Crystal  Symmetry  Theory  Mean electron mass [electron masses]
cubic AgVO3  Fd-3m, cubic  PW91  0.54